Simulation summary

Li4Ni3Ti5O16 (Cm) | r²SCAN+U (remark: with a line 100% as strong at 308 cm⁻¹) | frequency of the most intense IR-active mode: 286 cm^-1
L12 Zr3Al | DFT-r2SCAN | mass per unit volume: 5.95 g/cm^3 | energy above the convex hull of competing phases: -11 meV/atom | crystal binding energy relative to isolated atoms: 5.48 eV per atom | density of states at the Fermi level: 0.68 per eV per atom; vs measured: density = 5.971 g/cm³ (X-ray density)
double perovskite Sr2LaBiO6 | r²SCAN+rVV10 | lattice thermal conductivity along the a axis at 300 K from the Boltzmann transport equation with r2SCAN: 2.06 W m⁻¹ K⁻¹ | lattice thermal cond. κ_latt ∥ b (T = 300 K, r2SCAN, Boltzmann eq.): 2.06 W m⁻¹ K⁻¹ | κL,c(300 K) from DFT (r2SCAN) + phonon BTE: 2.04 W m⁻¹ K⁻¹ | cutoff MFP giving half of the total lattice thermal conductivity at 300 K by the BTE with the r2SCAN meta-GGA: 24.2 nm | κL (avg., isotopically pure, 300 K, r2SCAN-BTE): 2.10 W m⁻¹ K⁻¹ | 4ph scattering rate Γ_4ph normalised by the total rate for heat-carrying modes at 300 K (BTE with r2SCAN force constants): 15.3 %
CdZn3Te4 (I-42m) | DFT-HSE06 | calculated min. direct gap: 2.00 eV | calculated SOC-corrected band gap: 1.69 eV
KTbZnTe3 (Cmcm) | r²SCAN+rVV10 | E_f: -1.3 eV per atom
CuCd2AlSe4 (I-4) | DFT-HSE06 | phonon thermal conductivity along a at 300 K from the BTE with HSE06 force constants: 4.26 W m⁻¹ K⁻¹ | b-axis lattice thermal conductivity at 300 K (HSE06, phonon BTE): 4.26 W m⁻¹ K⁻¹ | BTE-predicted c-direction phonon thermal conductivity κph at 300 K in HSE06: 3.60 W m⁻¹ K⁻¹ | HSE06 BTE mean free path Λ50 at 50% thermal conductivity accumulation at 300 K: 155.3 nm | average isotopically pure lattice thermal conductivity at 300 K (BTE, HSE06): 4.08 W m⁻¹ K⁻¹ | relative weight of four-phonon processes in the scattering of heat-conducting phonons at 300 K with the HSE06 hybrid functional: 15.4 %
scheelite erbium orthovanadate | DFT-r2SCAN | lattice thermal conductivity along the a axis at 300 K from the Boltzmann transport equation with r2SCAN: 7.00 W m⁻¹ K⁻¹ | lattice thermal cond. κ_latt ∥ b (T = 300 K, r2SCAN, Boltzmann eq.): 7.00 W m⁻¹ K⁻¹ | κL,c(300 K) from DFT (r2SCAN) + phonon BTE: 5.77 W m⁻¹ K⁻¹ | cutoff MFP giving half of the total lattice thermal conductivity at 300 K by the BTE with the r2SCAN meta-GGA: 34.9 nm | κL (avg., isotopically pure, 300 K, r2SCAN-BTE): 6.61 W m⁻¹ K⁻¹ | 4ph scattering rate Γ_4ph normalised by the total rate for heat-carrying modes at 300 K (BTE with r2SCAN force constants): 2.9 %
Ca3Ta4O12 (Im-3m) | r²SCAN, intrinsic part, bands filled at 300 K | σSH (r2SCAN, spin ∥ spin current): 0 ħ/e S/cm | σSH (r2SCAN): -57 ħ/e S/cm
Cu2SnO3 (Cmc21) | DFT-HSE06 | calculated min. direct gap: 1.01 eV | calculated SOC-corrected band gap: 0.84 eV
AgHg2AlS4 (I-42m) | DFT-HSE06 | minimum vertical separation between the two lowest conduction bands near the CBM (HSE06, up to 5 eV): 2.75 eV
(10-11)-oriented HfTiZnN surface (P63mc) | DFT-r2SCAN | surface energy σ: 1.8 J/m2
CuGeAsSe (Pmn21) | DFT-HSE06 | magnetic moment: 0.0 μB per atom
Sc5Co4Ag (P4/mmm) | DFT-r2SCAN | largest local moment: 1.26 Bohr magnetons | Js: 0.00 T | magnitude of the spin polarisation P at the Fermi energy: 0.00 % | lowest energy among non-FM spin configurations, referenced to FM: -12 meV per magnetic atom
HfZrC2 (P4/mmm) | r²SCAN+rVV10 | mass per unit volume: 9.60 g/cm^3 | energy above the convex hull of competing phases: 5 meV/atom | crystal binding energy relative to isolated atoms: 8.09 eV per atom | density of states at the Fermi level: 0.12 per eV per atom
TlCl2 (I41/a) | HSEsol | magnetic moment: 0.0 μB per atom
Y2Se2S (Immm) | derived from AMSET without the carriers' screening of phonons (r²SCAN's bands fitted to HSE06's, with spin-orbit coupling), and from the phonons' Boltzmann equation (r²SCAN) | peak p-type ZT at 600 K with the lattice thermal conductivity scaled from 300 K: 0.0429